reaction Sc(acac)2* → Sc(CH3C(O)CHC(CH2)O)(acac)* + H* on Al/Sc-terminated Al3Sc(111), acac: acetylacetonate by harmonic transition-state theory on rev-vdW-DF2 (remark: this method missed its lab check on barriers) => base-10 logarithm of the forward reaction rate constant in s⁻¹ at 200 °C 8.0, base-10 logarithm of the forward reaction rate constant in s⁻¹ at 300 °C 9.0, base-10 logarithm of the forward reaction rate constant in s⁻¹ at 400 °C 9.6, log10 of the reverse rate constant in s⁻¹ at 300 °C, per site at unit coverages 6.1
HfO(OH)₂⁻(g) → Hf(OH)₂⁻(g) + O(g) by ωB97M-V//ωB97X-D3(BJ) (remark: not checked against measurements) => energy change on dissociation at 0 K 7.95 eV
the fcc Rh(111) / CsCl-type RhAl(110) junction, listed from the bottom up, matched at 10:5 surface cells, strained by up to 2.4%, close-packed rows parallel by r2SCAN (remark: an idealized interface) => d_int between the lower Rh and the upper RhAl 2.22 Å, interfacial Rh-Al bond length (shortest), lower Rh and upper RhAl 2.50 Å, shortest Rh-Rh distance (between the lower Rh and the upper RhAl) 2.66 Å
monoclinic (P21/c) HfO2 with La on 12.5% of the cation sites and Ta on 12.5% of the cation sites, stress-free, one quasi-random Hf24La4Ta4O64 cell by r2SCAN (remark: not checked against measurements) => tr(ε_∞)/3 4.67
F₂ adsorbed on Cl-terminated Ge(100)-(2×1) with one Cl per dimer atom, coverage 0.78 per nm², reacted: split into 2 × F (on Ge), 1 F-F bond opened by rev-vdW-DF2//r²SCAN+rVV10 (remark: not checked against measurements; other products may be lower) => E_ads for reactive adsorption from the gas phase (negative if exothermic) -6.08 eV
melt-quenched amorphous InGaZnO₄ (quench rate 270 K/ps), In atom (neighbours O at 2.07, 2.13, 2.21, 2.29, 2.39 and 2.51 Å; nearest metal Ga at 3.08 Å; 4.06 Å from the defect) at an O vacancy (charge +1; the missing O was bonded to 2 In and 1 Ga; nearest metals Ga at 1.3 Å, In at 2.3 Å, In at 3.0 Å, Zn at 3.1 Å and Zn at 3.6 Å) by LAK on r²SCAN geometries (remark: a learned potential made the glass; it may ionize in a larger cell; this form is never the stable one in HSE06) => s-projected atomic spin population (PAW sphere) 0.007 electrons, p-electron spin moment of the atom within its PAW sphere 0.002 electrons, n_d↑ − n_d↓ in the atom's PAW sphere 0.000 electrons
cross-layer V_S–N_S complex in freestanding single-layer 2H-MoS₂ by r²SCAN+rVV10 (remark: not checked against measurements) => charge-neutral formation energy with respect to N₂ gas and α-sulfur 3.96 eV
Ga-doped monoclinic ZrO₂ (P21/c) with Ga on 6.25% of cation sites and charge-compensating vacancies on 1.56% of O sites, Zr₃₀Ga₂O₆₃ SQS supercell, one configuration, matched to the polar phase's (001) plane at +1% biaxial strain, own lowest-energy orientation by PBEsol (remark: not checked against measurements) => pseudocubic lattice parameter, shortest axis 5.091 Å, middle pseudocubic lattice parameter 5.175 Å, longest pseudocubic axis 5.300 Å
single gas-phase pair of neutral Nb and La atoms, lowest-energy state found, separate α and β spatial orbitals by scalar-relativistic MP2 (remark: less sure, as one determinant describes the pair poorly; unlike r2SCAN's) => number of spin-up minus spin-down electrons with the atoms 2.2 Å apart 0.00
Al(C2H5)3 adsorbed on Al-terminated θ-CuAl2(001) precovered with 21.9 Cu per nm², 1.46 nm² cell by RPBE//rev-vdW-DF2 (remark: the same calculation in rev-vdW-DF2 missed its lab check on clean surfaces; the surface itself rearranges; the layer rearranges into a lower form than its reference; an adsorbed state may be short-lived; the layer has a lower arrangement that the search missed; the layer is metastable) => chemisorption or physisorption energy (negative if bound) -0.23 eV, change in E_ads with respect to the pristine surface (positive = less strongly bound) -0.22 eV
the gas-phase reaction Mn(MeCp)(CO)3 + NH3 → Mn(NH2)(CO)3 + MeCpH by CCSD(T)//PBE0-D3(BJ) (remark: not checked against measurements; the saddle lies below the separated products; the barrier from the reactants' complex may be much higher) => enthalpy of activation at 298 K (one step, relative to separated reactants) 241.8 kJ mol⁻¹
Σ9 (552)/(-1-12)[1-10] asymmetric tilt grain boundary in CsCl-type IrAl by r2SCAN => minimum Al-Al distance 2.63 Å, minimum Al-Ir internuclear distance 2.32 Å, minimum Ir-Ir distance 2.76 Å
near-interface oxygen vacancy in a-Al₂O₃/a-In₃GaZn₂O₈, at a depth of 5.4 Å in amorphous In₃GaZn₂O₈ from interface 1, with 3 In and 1 Zn nearest neighbors, E_F = E_VBM of a-In₃GaZn₂O₈, relative to molecular O₂ by r2SCAN (remark: one site in one model; not converged with the cell's size; not checked against measurements) => defect formation energy in charge state 0 3.70 eV
otherwise H-passivated Si(110) surface, reaction SiHCl3(g) → SiCl3* + H* (dissociative adsorption) at two top atoms that surface each other across a trough (bare Si and bare Si), 1.25 nm² supercell by r²SCAN+rVV10 => ΔZPE‡ (transition state minus adsorbed state) -0.08 eV, zero-point correction to E_TS, with the separated reactants as the zero of energy -0.08 eV, change in zero-point energy on adsorption, before reaction 0.00 eV, zero-point vibrational energy (ZPVE) correction to the reaction energy of the product relative to the separated reactants 0.02 eV
gaseous GeOCl2, name: dichlorooxogermanium by B2GP-PLYP-D3(BJ)//ωB97X-D3(BJ) => VIE 11.00 eV
HfO2/SiO2 on Si(001), Si dangling bond (backed by two Si and one O) with P in place of the Si (charge 0; 0.5 Å into the Si from the Si/SiO2 interface at the channel's upper face; nearest its centre are P at 0.0 Å, O at 1.7 Å and Si at 2.3 Å) in a stack by PBEsol on HSE06 geometries (remark: atoms' shifts narrowly missed their lab check; one small model of the interface) => O 1s ΔBE due to the defect (initial state, single atom, r = 1.7 Å from the defect centre) 0.34 eV, defect-induced initial-state Si 2p binding-energy shift averaged over 2 atoms 2.3 Å from the defect center 0.32 eV, O 1s ΔBE due to the defect (initial state, single atom, r = 3.1 Å from the defect centre) -0.05 eV, Si 2p ΔBE due to the defect (initial state, single atom, r = 3.2 Å from the defect centre) 0.07 eV, O 1s ΔBE due to the defect (initial state, single atom, r = 3.3 Å from the defect centre) -0.04 eV, Si 2p ΔBE due to the defect (initial state, single atom, r = 3.6 Å from the defect centre) -0.05 eV
the aqueous cleavage of the Ge-H bond of GeH2(SiH3)-H (a cluster model of SiGe) by OH⁻, 3 further explicit waters, etchant at 1 mol/L, direct path with no adduct by r²SCAN-D4/SMD//B3LYP-D4 (remark: this method missed its lab check) => G_rel of the reactant complex (RC) at 25 °C, with the infinitely separated reactants set to zero 28.8 kJ mol⁻¹, relative Gibbs energy ΔG of the intermediate (bond cleaved, incoming group bound to the central atom, 25 °C, separated reactants as zero) 109.1 kJ mol⁻¹, G_rel of the 2nd TS (H transfer, 25 °C, reference: reactants at infinite separation) 105.5 kJ mol⁻¹, ΔG of the product complex vs. separated reactants (25 °C) 15.4 kJ mol⁻¹
silicon-doped tetragonal-phase ZrO₂ (P42/nmc), doping level 6.25% of cation sites, Zr₃₀Si₂O₆₄ SQS supercell, one configuration, matched to the polar phase's (111) plane at +1% biaxial strain, own lowest-energy orientation by LDA (remark: the same calculation in r2SCAN+rVV10 missed its lab check; the polar phase is strongly distorted; the tetragonal cell is distorted, and is tetragonal only on average) => film energy relative to the polar orthorhombic phase (Pca2_1) film -39.5 meV per formula unit
the gas-phase silylation NbF5 + SiH4 → Nb(SiH3)F4 + HF by r²SCAN-D4//ωB97X-D3(BJ) (remark: not checked against measurements; the saddle lies below the separated products) => enthalpy barrier at 298 K with respect to the free reactants on the singlet potential energy surface 156.3 kJ mol⁻¹
polar orthorhombic (Pca21) ZrO2 with Ce on 12.5% of the cation sites, stress-free, one quasi-random Zr28Ce4O64 cell by r²SCAN+rVV10 (remark: not checked against measurements) => polycrystalline bulk modulus in the Hill approximation 208 GPa, G_VRH 99 GPa
amorphous In-Ga-Zn oxide (In:Ga:Zn = 1:3:6), O atom (bonded to 1 Ga and 3 Zn; 2.61 Å from the defect) at interstitial H (charge -1; as H on metal; nearest metals Zn at 1.6 Å, Zn at 1.7 Å, Ga at 2.3 Å, Zn at 2.8 Å and In at 3.1 Å) by HSE06 on r²SCAN geometries (remark: such values missed their lab check; a learned potential made the glass; usually not the lowest form at this charge) => ¹⁷O quadrupolar coupling constant C_Q 2.99 MHz
MoSi₂ (No. 139), unsupported (110) film with a thickness of 0.68 nm, made, 3 atomic layers thick, top surface covered by an ordered chlorine overlayer at 5.6 atoms nm⁻², T = 300 K, current ∥ [11̄0] by RPBE on rescaled r²SCAN geometries (remark: not checked against measurements) => width-normalized ballistic conductance 5.32 G₀/nm, ballistic Landauer conductance per cross-sectional area G/A 0.601 ×10¹⁵ S/m², (G_bal/A)/(G_bal/A)_bulk 5.19, electrical conductivity normalized to the bulk value for the same constant relaxation time 2.83, fraction of the adsorbate-free film's ballistic conductance along the same lattice direction 0.954
monoclinic HfO₂, N substitutional on O complexed with a N substitutional on O, charge +3, spin 1/2, on the O site with 3 Hf at a mean 2.08 Å and the O site with 3 Hf at a mean 2.08 Å, about C1 symmetry, nucleus: Hf with 5 O at 2.00 to 2.11 Å and 2 N at 2.28 to 2.33 Å, 2.28 Å from the atom with the most spin by PBEsol on HSE06 geometries (remark: the isotropic part lacks core polarization) => isotropic component of the ¹⁷⁷Hf hyperfine tensor -16.3 MHz, ¹⁷⁷Hf dipolar HFC A_dip (A∥ = A_iso + 2A_dip) 10.5 MHz
cyclo-[CCCCHCHCH] on Al-terminated Al₃Ti(110) by r²SCAN+rVV10//rev-vdW-DF2 (remark: the same calculation in rev-vdW-DF2 missed its lab check) => ΔE_form (ref. CH₄(g) and H₂(g)) 8.58 eV
a-SiO₂ (4.1 OH/nm²), reaction O-H* + RuO4 → O-RuO3(OH)* at a full inhibitor layer of (dimethylamino)trimethylsilane (bound by SiMe3(NMe2) + H* → SiC3H9* + C2H7N; 2.8 per nm²), surface cell area 1.45 nm² by HSE06-D3(BJ)//r²SCAN+rVV10 (remark: not checked against measurements; one patch of a glass that a learned potential made; the slab has a lower form) => saddle-point energy relative to the isolated reactants 1.68 eV, activation barrier relative to the adsorbed state 2.09 eV, ΔE_TS = E_TS(with inhibitor) − E_TS(without inhibitor), best site on each surface 0.88 eV, E(adsorbed products) − E(separated reactants) 1.47 eV
2H-AlN, H interstitial complexed with an Al vacancy, charge -2, atom: N with 1 H at 1.04 Å and 3 Al at 1.88 to 1.90 Å, 1.0 Å from the defect by r²SCAN ΔSCF (remark: such values missed their lab check) => N 1s core-level shift relative to the perfect crystal -0.10 eV, initial-state component of the nitrogen 1s XPS chemical shift, referenced to the defect-free host -0.48 eV, final-state contribution to the N 1s core-level shift relative to the perfect crystal 0.38 eV
anatase TiO₂, F interstitial, under the most favourable growth conditions for the dopant, Δμ_F = -2.7 eV relative to the elemental phase by r²SCAN with HSE06 band edges (remark: a lower state may be missing; not checked against measurements) => formation energy in the +3 charge state with the Fermi level at the valence band maximum -0.83 eV, formation energy in the 0 charge state with the Fermi level at the valence band maximum 3.05 eV, formation energy in the -1 charge state with the Fermi level at the valence band maximum 4.51 eV
Ni-doped polar orthorhombic ZrO₂ (Pca2₁) with Ni on 9.38% of cation sites and charge-compensating vacancies on 4.69% of O sites, zero stress, single Zr₂₉Ni₃O₆₁ SQS, homogeneous polarization switching via the tetragonal phase by PBEsol (remark: not checked against measurements) => total energy change on polarization reversal with the dopant configuration frozen 9.5 meV per formula unit, c-axis spontaneous polarization, half the polarization change on switching 40.4 μC/cm²
initially bare Ag(111), after adsorbing 10.4 I per nm², 0.86 nm² cell by r²SCAN+rVV10 (remark: a rebuilt layer, which a real surface needn't reach; from a provisional projection) => pre-modification mean ICOHP of the Ag-Ag back bonds that survive, at surface Ag that becomes bonded to 1 added I -0.61 eV, avg. ICOHP (Ag–Ag back bonds, intact), after modification, surface Ag bound to 1 added I -0.62 eV
CHC* dissociation to C2* + H* at the (111) surface of molybdenum by rev-vdW-DF2 (remark: this method missed its lab check) => energy barrier for the surface reaction from the adsorbed initial state 0.45 eV
GaN(10-10), with one OH on each top Ga and one H on each top N, etch step *Ga + *OH + HF(g) + H2O(g) → *Ga-F + H2O(g) + H2O(g) (HF turning OH into H2O, with H2O as the proton's relay), 0.99 nm² cell by transition-state theory on r²SCAN+rVV10 (remark: not checked against measurements; the products lie above the transition state) => log10 of the rate constant in s⁻¹ for reaction from the adsorbed state at 25 °C 9.9, log10 of the rate constant in s⁻¹ for reaction from the adsorbed state at 250 °C 10.8, log10 of the rate constant in s⁻¹ for reaction from the adsorbed state at 600 °C 11.4
gas-phase dissociative electron attachment e⁻ + AsH(NMe2) → AsH⁻ + NMe2 by PBE0-D3(BJ)//ωB97X-D3(BJ) (remark: not checked against measurements) => 0 K thermochemical threshold energy 1.29 eV